Simulation summary

With r2SCAN+rVV10, we obtain for C1 Hf4 N1 in Cmmm a mass density of 13.05 g/cm³, an energy relative to competing phases of 46 meV/atom, a cohesive energy E<sub>c</sub> of 7.61 eV atom⁻¹ and a density of states at the Fermi level of 0.40 per eV per atom. Calculations on Bi5 Li11 Ti1 in Cm with r²SCAN yield a maximum thickness-mode coupling k_t² for longitudinal bulk acoustic waves of 0.7 %, a maximum longitudinal piezoelectric strain coefficient of 5.3 pC/N, a piezoelectric coefficient e<sub>33</sub> along the direction of its maximum of 0.28 C/m², a maximum e<sub>31</sub>,f of 0.22 C/m², a maximum piezoelectric voltage constant g<sub>33</sub> of 32.0 mV m/N and a maximum energy harvesting figure of merit e<sub>31</sub>,f²/ε of 0.3 GPa. Calculations on Ca2CuFeO3Se in P4/nmm with r²SCAN yield a mean atomic volume of 14.1 Å³ per atom. With r²SCAN, we obtain for CsCl-type MnHg in Pm-3m a mass density of 11.62 g/cm³, an energy relative to competing phases of 41 meV/atom, a cohesive energy E<sub>c</sub> of 1.80 eV atom⁻¹ and a density of states at the Fermi level of 0.46 per eV per atom. Calculations on chalcopyrite MgSnSb<sub>2</sub> with DD-RSH-CAM with spin-orbit coupling yield a calculated energy band gap of 0.92 eV. With r2SCAN, of the electrons alone, at long wavelengths, we obtain for Ge2 O7 Sc2 in P2<sub>1</sub>/c an optical anisotropy Δn of 0.031 and a refractive index (RI) of 1.904. Experiment gives Ge2 O7 Sc2 (C2/m) a refractive index of 1.847. Calculations on Ge2 Rh1 Y1 in Cmcm with r²SCAN yield a mean atomic volume of 19.1 Å³ per atom. Calculations on Ba1 Mn1 S2 in Pnma with r2SCAN+rVV10 yield a mass density of 4.26 g/cm³, an energy relative to competing phases of -13 meV/atom and a cohesive energy E<sub>c</sub> of 4.77 eV atom⁻¹. Experiment gives it a density of 4.19 g/cm³ (SrZnO2 type, X-ray diffraction). With r²SCAN, we obtain for As1 Nb5 Si2 in I4/mcm a shear elastic modulus of 121 GPa and an E of 303 GPa. Calculations on K2AgNbS4 in Fddd with BSE on r2SCAN yield a linear dichroism in S K-edge XAS of 0.06 Mb and a BSE core-exciton binding energy of the first S K-edge peak of 1.6 eV. Calculations on a (100)-oriented Ba2 Cu1 O4 Sc1 surface in P4/mmm with r²SCAN yield an E<sub>surf</sub> of 0.96 J/m². With r2SCANh, we obtain for Cu1 Ni3 O6 in Cmmm a mass density of 6.20 g/cm³ and an energy relative to competing phases of 137 meV/atom. Calculations on the (101) surface of BaHgS2 in Pmc21 with r²SCAN yield an E<sub>surf</sub> of 0.49 J/m². Calculations on CuAu-ordered CuInS<sub>2</sub> with HSE yield a calculated direct gap E<sub>g</sub>^dir of 1.13 eV. Experimentally, CuInS2 (chalcopyrite, I-42d) has a band gap of 1.53 eV (300 K). Calculations on Co4 Sr1 Y8 in I4/m with r2SCAN, from the optical spectrum yield a Drude plasma frequency of 2.03 eV. With r²SCAN, we obtain for Nd2 Si3 Zn1 in P6/mmm a mean atomic volume of 20.6 Å³ per atom. With r²SCAN, we obtain for GaCr4Te8 in F-43m a magnetic moment of 0.86 Bohr magnetons per atom. Calculations on Li4Lu2O5 in Cmmm with r²SCAN yield a mean atomic volume of 11.6 Å³ per atom. Calculations on alpha-ZnP<sub>2</sub> with strained cells' stresses (r2SCAN) yield a longitudinal elastic stiffness given to AMSET of 141 GPa. Calculations on Cd1 F6 Ni2 in P-31m with Boltzmann equation in r2SCAN+U yield a r2SCAN+U coherence fraction κ<sub>C</sub>/(κ<sub>P</sub> + κ<sub>C</sub>) at 300 K of 4.1 % and a mean fractional phonon linewidth ⟨Γ/ω⟩ at T = 300 K from r²SCAN+U of 2.0 %. With r2SCAN+rVV10, we obtain for Mg5 Sb4 Sr1 in P-3m1 a bulk modulus B of 45 GPa. With r2SCAN+U, we obtain for a (013)-oriented Ca1 Mn1 O4 Sn1 surface in Pnma an E<sub>surf</sub> of 0.74 J/m². With r²SCAN, we obtain for Al7 Cu4 in I4/mmm a mass density of 4.78 g/cm³, an energy relative to competing phases of 115 meV/atom, a cohesive energy E<sub>c</sub> of 3.80 eV atom⁻¹ and a density of states at the Fermi level of 0.36 per eV per atom. With r²SCAN, we obtain for calcite-type ScBO<sub>3</sub> (temperature: 300, carriers: electrons, doping: 19) a longitudinal elastic stiffness given to AMSET of 293 GPa. Calculations on a (201)-oriented Ga2 Hg1 Se3 surface in P2<sub>1</sub>/m with r²SCAN yield an E<sub>surf</sub> of 0.13 J/m². With r²SCAN, we obtain for Al8 Cr4 Tm1 in I4/mmm (remark: 4f moments left out) a magnetic moment of 0.00 Bohr magnetons per atom. Calculations on O26 Si4 Sr3 Ta6 in P-62m with HSE yield a formation energy per atom of -3.06 eV atom⁻¹. With r2SCAN+rVV10, we obtain for Li2MgHfS4 in C2/m (temperature: 300) a highest principal lattice thermal conductivity (LTC) at 300 K from an r2SCAN phonon BTE calculation of 4.97 W/m·K, a direction-averaged phonon thermal conductivity of the isotopically pure crystal at 300 K from the Boltzmann transport equation with r2SCAN of 2.89 W/m·K, a 4-phonon to total scattering rate ratio for heat-carrying modes (phonon BTE, r2SCAN, 300 K) of 11.0 %, a phonon mean free path at which the normalized cumulative κ<sub>L</sub> reaches 0.5 (BTE with r2SCAN, T = 300 K) of 12.4 nm, a κ<sub>L</sub> along a at 300 K (BTE, r2SCAN) of 1.36 W/m·K and a b-axis lattice thermal conductivity at 300 K from the Boltzmann transport equation with r2SCAN of 4.97 W/m·K. With DD-RSH-CAM, we obtain for breyite (CaSiO3) in P-1 a calculated energy band gap of 8.86 eV. With isotropic Eliashberg theory in r2SCAN, we obtain for N8 Sc5 Ti3 in R-3m a superconducting critical temperature T<sub>c</sub> from the isotropic Eliashberg equations of 0.6 K. With Boltzmann equation in r2SCAN+U, we obtain for Fe1 Mo1 O7 V1 in P-1 a proportion of κ<sub>lat</sub> due to intermode phonon tunnelling at 300 K (Boltzmann transport, r²SCAN+U) of 36.47 % and an average frequency-normalised phonon broadening at 300 K from r2SCAN+U Boltzmann transport calculations of 5.79 %. With r²SCAN, we obtain for the (111) surface of La2InTe in Fm-3m an E<sub>surf</sub> of 0.39 J/m².